PET-OMat-S+D3(BJ) (machine-learned potential) run on LuOI (lutetium oxide iodide) (P4/nmm, no. 129) finished: directionally averaged lattice thermal conductivity κ_L at 300 K = 5.717 W/(m K), lattice thermal conductivity perpendicular to the c axis at 300 K = 8.288 W/(m K), c-axis phonon thermal conductivity κ_ph at T = 300 K = 0.574 W/(m K), isotropic average of the lattice thermal conductivity tensor at 300 K in the absence of isotopic disorder = 5.725 W/(m K)
TASK run on MgGa2SnN4 (Pmm2, no. 25) finished: effective mass of electrons = 0.18 m₀
GGA-PBEsol run on ordered In0.75Ga0.25Te0.25S0.75 (Pm, no. 6) finished: volume = 24.4 Å^3/atom
MACE-MPA-0 (machine-learned potential) run on ordered YSe0.5S0.5 (R3m, no. 160) finished: E_f = -1.89 eV per atom